We ran MACE-MPA-0 (machine-learned potential) on CaAl2Si2-type BaCd$_2$As$_2$ (P-3m1, No. 164) and found that its formation energy is -0.64 eV per atom. We ran PET-OMat-S (machine-learned potential) on AuCu$_2$ (P-3m1, No. 164) and found that its formation energy is 0.04 eV per atom. We ran DFT (PBE) on WFe2Al (Fm-3m) (remark: doubtful: it includes the strain energy of another functional's geometry) and found that its formation energy is -0.19 eV per atom. When ordered TiNiSi$_{0.5}$Ge$_{0.5}$ (R3m, No. 160) (1 + 1 superlattice) is calculated with DFT-LDA, the formation energy is -0.81 eV per atom. When ZrTi$_2$VSi$_2$Ge$_2$ (Pmm2, No. 25) (1 + 1 superlattice) is calculated with RPBE, the formation energy is -0.38 eV per atom. We ran DFT (PBEsol) on ordered Cd$_{0.5}$Hg$_{0.5}$Se$_{0.5}$Te$_{0.5}$ (R3m, No. 160) (remark: doubtful: it includes the strain energy of another functional's geometry) and found that its formation energy is -0.31 eV per atom. When ordered In$_{0.5}$Al$_{0.5}$N (P3m1, No. 156) is calculated with PET-OMAD-S (machine-learned potential), the formation energy is -0.65 eV per atom. When MgCdS2 (I-42d) is calculated with revPBE, the formation energy is -1.09 eV per atom.